Formula	Symmetry	Functional	Energy required to liberate one F2 molecule [eV per molecule]	First-step weight loss due to F2 release [%]
PdF4 (palladium tetrafluoride)	No. 139	r²SCAN	1.76	10.4
CaAuF7	No. 74	r²SCAN	1.02	10.3
HgCrF5	No. 15	r²SCAN+U	4.29	5.5
NaAgF4	No. 140	r²SCAN+rVV10	2.89	9.2
α-manganese tetrafluoride	-	r²SCAN+U	2.15	14.5
RbFeF4 (rubidium tetrafluoroferrate(III))	No. 57	r²SCAN+U	6.16	4.4
SrNiF6	No. 166	r²SCAN	2.28	7.3
Cs2CrF6	No. 225	r²SCAN+U	3.92	4.4